First-principles data

With TASK, we obtain for cubic perovskite SrSiO3 ((001) biaxial strain, ε = -0.5%) (remark: doubtful) a reciprocal of the direction-averaged inverse hole effective mass of 0.863 m_0.
Calculations on tetragonal Sr4Zr3O10 [No. 139] (uniaxial [100] strain of +3%, laterally clamped) with SCAN yield a reciprocal of the direction-averaged inverse hole effective mass of 1.515 m_0.
With vdW-DF, we obtain for trigonal In4Ga2Se5S [No. 156] a reciprocal of the direction-averaged inverse hole effective mass of 0.266 m_0.
With GGA-PBEsol, we obtain for rhombohedral CaSnO3 [No. 148] ((0001) biaxial strain, ε = -4.5%) a reciprocal of the direction-averaged inverse hole effective mass of 2.346 m_0 and a ⟨σ∥⟩ (tension positive) of -14.12 GPa.
With MS1, we obtain for Ge2ZrTiO6 [Pm] a reciprocal of the direction-averaged inverse hole effective mass of 1.683 m_0.
Calculations on monoclinic H3PO4 [No. 8] (P = 2 GPa) with mTASK (remark: doubtful) yield a reciprocal of the direction-averaged inverse hole effective mass of 3.337 m_0.
Calculations on rhombohedral YCuS2 [No. 166] with mBEEF yield a reciprocal of the direction-averaged inverse hole effective mass of 0.711 m_0.
Calculations on C5N4 [R3c] (+3% biaxial strain in the (11-20) plane, other dimensions held) with PBEsol+D3(BJ) (remark: doubtful) yield a reciprocal of the direction-averaged inverse hole effective mass of 3.559 m_0.
Calculations on A-type Lu2O3 [P-3m1] with GGA-PBEsol yield a reciprocal of the direction-averaged inverse hole effective mass of 0.843 m_0.
With SCAN+rVV10, we obtain for ScCsSe2 [R-3m] a reciprocal of the direction-averaged inverse hole effective mass of 0.420 m_0.
With AK13, we obtain for Zr2SnS6 [P-3m1] (-3.6% biaxial strain in the (0001) plane, other dimensions held) a reciprocal of the direction-averaged inverse hole effective mass of 0.493 m_0.
With GGA-PBEsol, we obtain for MgSnN2O8 [C2/m] (remark: doubtful) a reciprocal of the direction-averaged inverse hole effective mass of 1.872 m_0.
Calculations on trigonal Pb2Cd2SSe3 [No. 156] with mTASK yield a reciprocal of the direction-averaged inverse hole effective mass of 0.666 m_0.
Calculations on 15R-ZnS [R3m] (+3% biaxial strain in the (0001) plane) with r²SCAN yield a reciprocal of the direction-averaged inverse hole effective mass of 0.439 m_0, an energy difference ΔE with respect to the unstrained lattice of 16.71 meV/atom and a ⟨σ∥⟩ (tension positive) of 4.439 GPa. In the lab, unstrained ZnS (phase not stated) shows a hole mass of 0.58 m_e.
With LDA, we obtain for AuSbO2 [C2/m] a reciprocal of the direction-averaged inverse hole effective mass of 1.976 m_0.
Calculations on monoclinic Cu2CdSiS2Se2 [No. 5] with PBEsol+D3(BJ) yield a reciprocal of the direction-averaged inverse hole effective mass of 0.336 m_0.
Calculations on Sr3WO6 [C2/m] with GGA-PBEsol yield a reciprocal of the direction-averaged inverse hole effective mass of 2.492 m_0 and a median energy of optical excitations of 7.573 eV.
With mBJ, we obtain for monoclinic HfO2 [No. 14] (remark: doubtful) a reciprocal of the direction-averaged inverse hole effective mass of 2.658 m_0.
With HSE06+D3, we obtain for C7H8N4Te [P21] (-2% biaxial strain in the (010) plane) (remark: doubtful) a reciprocal of the direction-averaged inverse hole effective mass of 6.567 m_0.
Calculations on tetragonal PbZn4Se5 [No. 119] with MS0 yield a reciprocal of the direction-averaged inverse hole effective mass of 0.299 m_0.
Calculations on LaLuSc2Se6 [P3m1] (-4.5% uniaxial strain along [1-100]) with GGA-PBEsol yield a reciprocal of the direction-averaged inverse hole effective mass of 0.321 m_0, an energy difference ΔE with respect to the unstrained lattice of -1.130 meV/atom and a uniaxial stress σ (positive in tension) of 0.076 GPa.
Calculations on monoclinic CaMg2S3 [No. 12] with WC yield a reciprocal of the direction-averaged inverse hole effective mass of 0.564 m_0.
Calculations on Zn3Cd5S8 [Pm] with GGA-PBEsol yield a reciprocal of the direction-averaged inverse hole effective mass of 0.361 m_0.
Calculations on rhombohedral ScC3O6H3 [No. 160] with GGA-PBEsol (remark: doubtful) yield a reciprocal of the direction-averaged inverse hole effective mass of 1.393 m_0.